Calculations on orthorhombic In3AlAs2P2 [Fmm2] with r²SCAN yield a calculated band gap of 1.10 eV.

With MS-PBEl, we obtain for AlAg2 [I4/mmm] a calculated band gap of 0.00 eV.